Relaxed structures from a DFT study of cyclo[C(CH)CHCHCHCH] adsorbed on Si-terminated HfSi(210) (axes b < c < a)

They can include metastable forms and reference structures, such as a clean host or a free molecule. Learned potentials proposed many of the starting structures, and made any amorphous part.

A slab (C6H5Hf24Si24), relaxed in rev-vdW-DF2 with the first 20 atoms held:
59
Lattice="11.48 0 0 -4.7718 9.3161 0 0 0 22.5" pbc="T T F"
Si 0.788 1.233 6
Si 4.815 4.577 6
Si -1.598 5.891 6
Si 2.429 9.235 6
Hf 9.566 1.217 6.156
Hf 3.223 2.393 6.156
Hf 7.18 5.875 6.156
Hf 0.837 7.051 6.156
Hf 6.514 2.595 6.669
Hf 0.172 3.771 6.669
Hf 4.129 7.253 6.669
Hf -2.214 8.428 6.669
Si 4.923 0.411 6.825
Si 8.95 3.754 6.825
Si 2.537 5.069 6.825
Si 6.564 8.412 6.825
Si 2.329 3.303 8.543
Si 7.395 4.618 8.543
Si -0.057 7.961 8.543
Si 5.009 9.276 8.543
Hf 0.748 1.101 8.73
Hf 2.306 9.278 8.746
Hf 4.698 4.603 8.761
Hf -1.651 5.769 8.765
Hf 4.03 1.337 9.216
Hf 1.648 6.006 9.242
Hf 9.178 2.477 9.253
Si 0.076 3.767 9.335
Hf 6.791 7.133 9.256
Si 4.071 7.187 9.347
Si -2.314 8.408 9.339
Si 6.471 2.503 9.446
Si -0.069 2.119 11.228
Hf 2.281 3.378 11.163
Hf 7.373 4.524 11.206
Hf -0.17 8.002 11.169
Hf 4.986 9.214 11.234
Si 4.961 3.333 11.335
Si 2.552 7.983 11.262
Si -2.539 6.736 11.37
Hf 1.564 0.077 11.601
Hf -0.715 4.827 11.603
Hf 4.368 5.907 11.607
Si 3.883 1.202 11.967
Hf 6.686 1.222 12.095
Si 9.216 2.707 12.062
Si 1.653 5.89 12.078
Si 6.651 7.199 12.073
C 9.007 1.145 13.102
H 9.839 0.422 13.363
C 7.911 1.193 14.049
C 7.113 2.386 14.207
H 7.495 3.405 14.203
H 2.55 8.338 14.222
C 7.033 0.069 14.279
C 5.743 0.57 14.528
C 5.782 1.989 14.469
H 4.935 2.653 14.626
H 0.081 9.288 14.712

A slab (C6H5Hf24Si24), relaxed in rev-vdW-DF2 with the first 20 atoms held:
59
Lattice="11.48 0 0 -4.7718 9.3161 0 0 0 22.5" pbc="T T F"
Si 0.788 1.233 6
Si 4.815 4.577 6
Si -1.598 5.891 6
Si 2.429 9.235 6
Hf 9.566 1.217 6.156
Hf 3.223 2.393 6.156
Hf 7.18 5.875 6.156
Hf 0.837 7.051 6.156
Hf 6.514 2.595 6.669
Hf 0.172 3.771 6.669
Hf 4.129 7.253 6.669
Hf -2.214 8.428 6.669
Si 4.923 0.411 6.825
Si 8.95 3.754 6.825
Si 2.537 5.069 6.825
Si 6.564 8.412 6.825
Si 2.329 3.303 8.543
Si 7.395 4.618 8.543
Si -0.057 7.961 8.543
Si 5.009 9.276 8.543
Hf 0.749 1.101 8.73
Hf 2.306 9.279 8.747
Hf 4.698 4.604 8.76
Hf -1.651 5.77 8.765
Hf 4.031 1.337 9.216
Hf 1.649 6.007 9.242
Hf 9.178 2.477 9.252
Si 0.076 3.768 9.335
Hf 6.791 7.134 9.256
Si 4.071 7.188 9.348
Si -2.313 8.409 9.339
Si 6.471 2.504 9.445
Si -0.067 2.12 11.227
Hf 2.282 3.379 11.163
Hf 7.373 4.526 11.206
Hf -0.17 8.004 11.169
Hf 4.986 9.216 11.235
Si 4.96 3.336 11.333
Si 2.552 7.987 11.265
Si -2.538 6.737 11.37
Hf 1.565 0.078 11.601
Hf -0.713 4.829 11.603
Hf 4.368 5.91 11.607
Si 3.884 1.204 11.968
Hf 6.687 1.23 12.096
Si 9.219 2.708 12.059
Si 1.653 5.892 12.079
Si 6.652 7.2 12.073
C 9.008 1.15 13.103
H 9.837 0.427 13.366
C 7.911 1.21 14.05
C 7.122 2.409 14.202
H 7.511 3.425 14.193
H 2.536 8.361 14.235
C 7.025 0.093 14.287
C 5.739 0.605 14.533
C 5.788 2.024 14.467
H 4.946 2.695 14.619
H 4.844 0.015 14.722

A slab (C6H5Hf24Si24), relaxed in rev-vdW-DF2 with the first 20 atoms held:
59
Lattice="11.48 0 0 -4.7718 9.3161 0 0 0 22.5" pbc="T T F"
Si 0.788 1.233 6
Si 4.815 4.577 6
Si -1.598 5.891 6
Si 2.429 9.235 6
Hf 9.566 1.217 6.156
Hf 3.223 2.393 6.156
Hf 7.18 5.875 6.156
Hf 0.837 7.051 6.156
Hf 6.514 2.595 6.669
Hf 0.172 3.771 6.669
Hf 4.129 7.253 6.669
Hf -2.214 8.428 6.669
Si 4.923 0.411 6.825
Si 8.95 3.754 6.825
Si 2.537 5.069 6.825
Si 6.564 8.412 6.825
Si 2.329 3.303 8.543
Si 7.395 4.618 8.543
Si -0.057 7.961 8.543
Si 5.009 9.276 8.543
Hf 4.69 4.626 8.738
Hf 0.742 1.108 8.757
Hf -1.656 5.762 8.766
Hf 2.301 9.275 8.773
Hf 4.034 1.337 9.225
Hf 6.798 7.144 9.21
Hf 9.184 2.495 9.252
Si 0.087 3.774 9.348
Hf 1.643 6.003 9.252
Si -2.305 8.424 9.334
Si 6.46 2.525 9.378
Si 4.07 7.178 9.361
Si 4.952 3.325 11.235
Hf 2.265 3.355 11.178
Hf -0.131 8.021 11.182
Hf 5.036 9.132 11.174
Si -0.06 2.067 11.296
Hf 7.442 4.513 11.288
Si -2.529 6.791 11.273
Si 2.584 7.984 11.385
Hf 1.618 0.084 11.622
Hf 6.728 1.257 11.719
Hf -0.85 4.732 11.652
Hf 4.378 5.888 11.652
Si 3.979 1.216 12.035
Si 9.206 2.309 11.998
Si 6.691 7.221 11.992
Si 1.6 5.845 12.072
C 8.936 3.844 13.076
C 7.604 3.663 13.683
H -1.788 4.356 13.735
C 6.938 2.369 13.911
H 7.531 1.468 14.148
C 6.715 4.661 14.175
H 6.955 5.717 14.261
C 5.706 2.647 14.572
C 5.558 4.028 14.701
H 5.005 1.894 14.928
H 4.71 4.539 15.158

A slab (C6H5Hf24Si24), relaxed in rev-vdW-DF2 with the first 20 atoms held:
59
Lattice="11.48 0 0 -4.7718 9.3161 0 0 0 22.5" pbc="T T F"
Si 0.788 1.233 6
Si 4.815 4.577 6
Si -1.598 5.891 6
Si 2.429 9.235 6
Hf 9.566 1.217 6.156
Hf 3.223 2.393 6.156
Hf 7.18 5.875 6.156
Hf 0.837 7.051 6.156
Hf 6.514 2.595 6.669
Hf 0.172 3.771 6.669
Hf 4.129 7.253 6.669
Hf -2.214 8.428 6.669
Si 4.923 0.411 6.825
Si 8.95 3.754 6.825
Si 2.537 5.069 6.825
Si 6.564 8.412 6.825
Si 2.329 3.303 8.543
Si 7.395 4.618 8.543
Si -0.057 7.961 8.543
Si 5.009 9.276 8.543
Hf -1.637 5.761 8.747
Hf 2.303 9.288 8.723
Hf 0.741 1.119 8.76
Hf 4.685 4.61 8.753
Hf 4.024 1.361 9.233
Hf 9.181 2.481 9.212
Hf 6.812 7.145 9.238
Si 6.447 2.528 9.345
Hf 1.633 6.002 9.263
Si 4.077 7.18 9.332
Si -2.293 8.423 9.345
Si 0.067 3.781 9.449
Hf 2.252 3.353 11.197
Hf 7.37 4.509 11.175
Si -2.528 6.728 11.245
Si 2.66 8.013 11.206
Hf 5.053 9.187 11.161
Hf -0.088 7.979 11.306
Si -0.117 2.072 11.35
Si 4.957 3.322 11.367
Hf 1.615 0.093 11.61
Hf 6.732 1.226 11.594
Hf 4.447 5.912 11.599
Si 9.02 2.433 11.972
Si 3.997 1.205 12.056
Hf -0.918 4.668 12.062
Si 1.784 5.904 12.059
Si 6.714 7.207 12.062
C 0.692 6.952 13.258
H 1.305 7.59 13.915
C -0.162 5.942 13.952
H -2.192 6.87 13.972
C -1.581 5.979 14.086
C 0.233 4.586 14.23
H 1.259 4.232 14.299
C -2.056 4.677 14.376
C -0.934 3.809 14.455
H 8.385 4.393 14.531
H -0.962 2.746 14.682

A slab (C6H5Hf24Si24), relaxed in rev-vdW-DF2 with the first 20 atoms held:
59
Lattice="11.48 0 0 -4.7718 9.3161 0 0 0 22.5" pbc="T T F"
Si 0.788 1.233 6
Si 4.815 4.577 6
Si -1.598 5.891 6
Si 2.429 9.235 6
Hf 9.566 1.217 6.156
Hf 3.223 2.393 6.156
Hf 7.18 5.875 6.156
Hf 0.837 7.051 6.156
Hf 6.514 2.595 6.669
Hf 0.172 3.771 6.669
Hf 4.129 7.253 6.669
Hf -2.214 8.428 6.669
Si 4.923 0.411 6.825
Si 8.95 3.754 6.825
Si 2.537 5.069 6.825
Si 6.564 8.412 6.825
Si 2.329 3.303 8.543
Si 7.395 4.618 8.543
Si -0.057 7.961 8.543
Si 5.009 9.276 8.543
Hf 0.739 1.098 8.742
Hf 4.69 4.607 8.745
Hf -1.651 5.779 8.764
Hf 2.307 9.276 8.761
Hf 9.172 2.485 9.248
Hf 6.808 7.133 9.211
Hf 4.026 1.336 9.252
Si 0.072 3.771 9.333
Hf 1.653 5.992 9.251
Si 4.073 7.179 9.344
Si 6.446 2.522 9.366
Si -2.313 8.438 9.413
Si -0.131 2.151 11.159
Hf 2.278 3.352 11.176
Hf 7.37 4.548 11.164
Hf -0.125 8.004 11.197
Si 2.564 7.937 11.279
Hf 4.976 9.183 11.252
Si 4.975 3.307 11.357
Si -2.511 6.76 11.355
Hf 6.834 1.233 11.65
Hf -0.742 4.809 11.617
Hf 4.37 5.89 11.608
Hf 1.516 0.104 11.799
Si 6.681 7.131 11.965
Si 4.006 1.178 12.082
Si 9.109 2.733 12.124
Si 1.643 5.841 12.083
C 8.823 1.094 13.068
C 9.926 0.363 13.704
H 7.872 0.977 13.659
H 0.147 1.833 13.736
C -0.157 0.789 13.803
C 5.071 8.435 14.411
H 4.157 7.852 14.531
C -4.225 9.123 14.54
C 6.339 8.105 14.907
H -3.194 9.214 14.886
H 6.587 7.198 15.455
